Simulation summary

| formula | case | functional | remark | result |
|---|---|---|---|---|
| Mn at the coincidence interface of Cu(111) with Ti-terminated TiN(111) | one solute atom per 0.66 nm², matched at 4:3 surface cells, rotated by 30°, TiN strained by -2.4% and -2.4% | r2SCAN | this method missed its lab check; an idealized interface, with no sites tried inside the TiN; the conductor would break within itself first | change in ideal work of separation per segregant atom, Rice-Wang thermodynamic model, segregant on the TiN fracture surface (negative if embrittling) 0.36 eV; change in work of separation per unit area, solute on the TiN fracture surface 0.09 J/m2 |
| O at the Rh Σ3 (112)[1-10] symmetric tilt GB (fcc) | one solute atom per 0.71 nm² | r2SCAN | only its sign was checked against measurements | ΔW_sep per solute atom (Rice-Wang), as-cleaved solute site, negative for embrittlement -2.05 eV; W_sep(segregated) − W_sep(clean), as-cleaved solute position -0.46 J/m2 |